tetragonal Ag1 In3 Ti4 (space group I4/mmm), point defect v_Ag^{0}, 32 atoms/cell
functional: DFT (r2SCAN)
average nearest-neighbor outward relaxation at the defect site: -0.012 Å
maximum host-atom displacement: 0.035 Å

hexagonal Hf6 In2 Pt1 (space group P-62m), point defect v_Hf^{0} (13-fold site), 27 atoms/cell
functional: DFT (r2SCAN)
average nearest-neighbor outward relaxation at the defect site: -0.010 Å
maximum host-atom displacement: 0.228 Å